formula; space group; theory; remark; result
monoclinic Hg3TeS2; Cc; r²SCAN with spin–orbit coupling; The undoped crystal's own electrons and holes change the coefficient by 10 μV/K or more up to 10¹⁹ per cm³ at 300 K, up to 10²⁰ at 600 K and up to 10²⁰ at 900 K, and the second set's often at heavier doping and lower temperature too. Those values, of which some even have their sign reversed, hang on the gap, and on giving electrons and holes the same relaxation time. r2SCAN usually makes a gap too narrow; "Seebeck coefficient α (undoped, direction of maximum σ, T = 300 K) -41 μV/K; Seebeck coefficient α (undoped, direction of maximum σ, T = 600 K) -35 μV/K; Seebeck coefficient α (undoped, direction of maximum σ, T = 900 K) -31 μV/K; undoped Seebeck coefficient along the second-best conducting direction at 300 K -90 μV/K; undoped Seebeck coefficient along the second-best conducting direction at 600 K -70 μV/K; undoped Seebeck coefficient along the second-best conducting direction at 900 K -60 μV/K"
FeGeS; P21/c; r²SCAN with spin–orbit coupling; The undoped crystal's own electrons and holes change the coefficient by 10 μV/K or more up to 10¹⁹ per cm³ at 600 K and up to 10²⁰ at 900 K, and the second set's often at heavier doping and lower temperature too. Those values, of which some even have their sign reversed, hang on the gap, and on giving electrons and holes the same relaxation time. r2SCAN usually makes a gap too narrow; "thermoelectric power of the undoped crystal along its least conducting principal axis at 300 K 182 μV/K; thermoelectric power of the undoped crystal along its least conducting principal axis at 600 K 102 μV/K; thermoelectric power of the undoped crystal along its least conducting principal axis at 900 K 73 μV/K"
HfZrTiPd4As4; Pm; r²SCAN with spin–orbit coupling; The undoped crystal's own electrons and holes change the coefficient by 10 μV/K or more up to 10²⁰ per cm³ at 300 K, up to 10²¹ at 600 K and up to 10²¹ at 900 K, and the second set's often at heavier doping and lower temperature too. Those values hang on the overlap, and on giving electrons and holes the same relaxation time. r2SCAN can close a real gap. HSE06 gives these bands no gap; "Seebeck coefficient α (undoped, direction of maximum σ, T = 300 K) 13 μV/K; Seebeck coefficient α (undoped, direction of maximum σ, T = 600 K) 34 μV/K; Seebeck coefficient α (undoped, direction of maximum σ, T = 900 K) 49 μV/K; undoped Seebeck coefficient along the second-best conducting direction at 300 K 4 μV/K; undoped Seebeck coefficient along the second-best conducting direction at 600 K 8 μV/K; undoped Seebeck coefficient along the second-best conducting direction at 900 K 16 μV/K"
antiperovskite Ho3AlC; -; HSE06; -; "thermoelectric power of the undoped crystal at 300 K -32 μV/K; thermoelectric power of the undoped crystal at 600 K -31 μV/K; thermoelectric power of the undoped crystal at 900 K -25 μV/K"